DFT results

| Crystal | Space group | Method | Calculated band gap [eV] |
|---|---|---|---|
| Mg2AsI | #160 | GLLB-SC | 2.25 |
| K2PtCl6-type Rb2TiCl6 | - | DFT (LDA) | 2.00 |